Calculated properties

Ga1 N1, K atom occupying a Ga lattice site, charge -1, spin 1/2, about Cs symmetry, nucleus: Ga with 4 N at 1.94 to 1.95 Å, 3.27 Å from the atom with the most spin by HSE06 -> ⁶⁹Ga nuclear quadrupole coupling eQV_zz/h 3.56 MHz, quadrupole asymmetry parameter 0.68, net spin within the atom's Voronoi cell -0.002 electrons, l = 1 component of the spin population in the atom's PAW sphere -0.001 electrons
monoclinic Ga$_2$O$_3$, pair made of a N atom occupying an O lattice site and a Sn atom occupying a Ga lattice site, charge +1, spin 1/2, on the Ga site with 6 O at a mean 2.00 Å and the O site with 3 Ga at a mean 1.87 Å, about Cs symmetry, nucleus: Ga with 4 O at 1.82 to 1.89 Å, 3.46 Å from the atom with the most spin, mean of 2 alike by PBEsol on HSE06 geometries -> ⁶⁹Ga nuclear quadrupole coupling eQV_zz/h 19.7 MHz, net spin within the atom's Voronoi cell -0.001 electrons